| formula | space group | system | method | remark | static dielectric constant κ | experimental value |
|---|---|---|---|---|---|---|
| Ba2AuP | Fm-3m | - | r2SCAN | - | 32.7 | - |
| SrZnF4 | I41/a | - | PBEsol | - | 10.6 | - |
| PdPbF6 | R-3 | - | PBEsol | - | 9.7 | - |
| Cs6Br5Cl | P-62m | - | PBEsol | - | 6.0 | - |
| K3Ag3P2 | R-3m | - | r2SCAN | - | 12.2 | - |
| NaRhS2 | P-3m1 | - | PBEsol | doubtful | 13.9 | - |
| MgSc2GeN4 | I-42m | - | r²SCAN+D3(BJ) | - | 10.7 | - |
| AlAs (aluminum arsenide) | - | (111) biaxial strain, ε = -1% | r2SCAN | - | 10.1 | unstrained AlAs (F-43m): static permittivity 10.06 (300 K) |
| RbKLi2Se2 | P4mm | (110) biaxial strain, ε = -3% | r2SCAN | - | 7.5 | - |
| Au2AsPO8 | C2 | under uniaxial strain of +3.6% in the [010] direction | r2SCAN | - | 5.8 | - |
| LuTaN2O | Ima2 | on the lattice of LaTaN2O | r2SCAN | - | 114.4 | - |
| scheelite-type HfSiO4 | I41/a | - | r2SCAN | - | 14.0 | HfSiO4 (amorphous): static permittivity 15 |
| BeO2 (beryllium peroxide) | Pa-3 | (001) biaxial strain, ε = -1% | r²SCAN+D3(BJ)-ATM | - | 14.4 | - |
| Mg2Cd3Te5 | I-4m2 | +2.4% uniaxial strain along [100], other dimensions held | r2SCAN | - | 9.5 | - |
| NaTlS | P3m1 | - | N12 | - | 12.0 | - |
| Ca2CdZnSe2S2 | C2 | - | r2SCAN | - | 8.0 | - |
| ordered Ba0.8Sr0.2O | I4/m | strained +1.12% in shear between [110] and [001] | PBEsol | - | 89.6 | - |
| tetragonal scheelite BiVO4 | I41/a | +2% uniaxial strain along [001], other dimensions held | PBEsol | - | 73.7 | unstrained BiVO4 (C2/c): static permittivity 68 (ceramic, microwave frequency) |
| In2GaAl2P5 | I-4m2 | - | PBEsol | - | 12.4 | - |
| Fr2NbSeCl5 | I4mm | uniaxial [001] strain of +3%, laterally clamped | PBEsol | - | 7.6 | - |
| ordered InTe0.5S0.5 | Pmn21 | under uniaxial strain of +2% in the [001] direction | PBEsol | doubtful: it relaxed to a cell whose proportions differ from the given one's by over 8% | 28.3 | - |
| LaIrH6 | R-3m | (11-20) biaxial strain, ε = -1.2% | r²SCAN+D3(BJ) | - | 23.6 | - |
| CsRbKNaS2 | Pmm2 | - | r2SCAN | - | 10.5 | - |
| AuS2Cl | C2221 | - | r²SCAN+D4 | doubtful | 9.5 | - |
| HgGaAlTe4 | I-4 | - | PBEsol | doubtful | 14.2 | - |
| K2ThCu2S4 | C2/m | (100) biaxial strain, ε = +0.5% | r2SCAN | - | 11.1 | - |
| ZnSe (zinc selenide) | R3m | in the ZnS lattice | r2SCAN | - | 7.9 | unstrained ZnSe (F-43m): static permittivity 9.1 (clamped) |
| La2Sn2S3OCl2 | Pm | - | r2SCAN | - | 11.9 | - |
| BeCdZn2Te4 | R3m | - | r2SCAN | - | 10.2 | - |
| BaSnTeO6 | P-6c2 | - | r2SCAN | - | 8.7 | - |
| Ba2SrWO6 | C2/m | - | PBEsol | - | 26.7 | - |
| MgZn3S2Se2 | R3m | under uniaxial strain of -1% in the [0001] direction | r2SCAN | - | 8.4 | - |